Computed values

At the r²SCAN level, ZnRe₂N₄ [Imm2, orthorhombic] shows a net magnetization of 0.00 μ_B/atom.
At the r²SCAN level, V₄Os [R3̄m, rhombohedral] shows a formation enthalpy of -0.36 eV atom⁻¹.
According to r²SCAN, the (100) surface plane of Ba₈ZrTi₇O₂₄ [I4mm, tetragonal] has an electron affinity Eea calculated with a semilocal XC functional of 2.58 eV and an ionization energy (IE) calculated with a semilocal XC functional of 4.83 eV.
According to r²SCAN+rVV10, Zn₆InAl₈Sb₉Te₆ [C2, monoclinic] has a K0 of 52 GPa.
According to HSE, TiSn₂O₆ [Pnn2, orthorhombic] has a calculated band gap Eg of 3.70 eV.
According to r²SCAN+rVV10, SF6 [P-3m1] has a shear modulus of 6 GPa and an elastic modulus of 15 GPa.
According to r²SCAN, MgHf₄Nb₆Sn₄C₈ [P2/m, monoclinic] has a formation enthalpy of -0.68 eV atom⁻¹.
According to r²SCAN, the (011̄) surface plane of Sc₁₇Ti₄Ta₄C₂₁ [P1̄, triclinic] has a γ_surf of 2.08 J/m^2.
At the HSE level, Sr9Bi2Te6 [P-3m1] shows a calculated band gap Eg of 1.56 eV.
According to HSE, LuMo(PO₄)₃ [R3̄, rhombohedral] has a calculated band gap Eg of 3.00 eV.
According to r²SCAN+rVV10, AcTe₃ [P2₁/m, monoclinic] has a calculated band gap Eg of 0.00 eV.
According to HSE, Y₃Ga₅O₁₂ garnet has a calculated band gap Eg of 5.36 eV. Experimentally, Y3Ga5O12 (Ia-3d) has a band gap of 6.6 eV (garnet, 298 K).